Computed values

crystal  system  theory  remark  calculated thin-slab band gap including surface states at the transition state [eV]  calculated thin-slab E<sub>g</sub> including surface states after reaction and desorption of any gaseous byproduct [eV]  vacuum-aligned highest occupied eigenvalue of the slab in the final state without any gas-phase product [eV]  lowest unoccupied orbital energy of the slab on the vacuum scale after the step, once any gaseous product has left [eV]
α-cristobalite SiO<sub>2</sub>(101) slab with 4.9 single Si–OH groups per square nanometer of surface  reaction In-O-H* + TiCl4 → In-O-TiCl3* + HCl (next cycle's ligand exchange; following O-H* + InMe3 → O-InMe2* + CH4 and then O-InMe2* + H2O → O-InMe(OH)* + CH4 and then O-InMe(OH)* + H2O → O-In(OH)2* + CH4; the grafted In is bonded to one O and one OH of the surface), in-plane supercell area of 1.63 nm²  HSE06-D3(BJ)//r²SCAN+rVV10  other bonds change too; the starting surface has a lower form  3.98  5.41  -9.14  -3.74